Calculated properties

When the (10-10) surface of trigonal La3Sb2S (P-3m1, no. 164) (15.3 Å slab) is calculated with DFT-PBEsol, the work function φ is 3.10 eV.
We ran DFT-r2SCAN on the (11-20) surface of rhombohedral RuRh2Co (R-3m, no. 166) (5.3 Å slab) (remark: doubtful) and found that its surface energy γ is 2.59 J m-2.
We ran DFT-r2SCAN on the (110) surface of Ni2PtF8 (C2/m) (10.8 Å film) (remark: not the ground state) and found that its highest spin magnetic moment among all atomic sites is 1.743 Bohr magnetons.
When a neutral Zn vacancy (next to 2 Rh and 10 Zn) in RhZn7 (Fm-3m) (32-atom cell, Rh-rich) is calculated with DFT-PBEsol, the defect formation energy is 0.65 eV.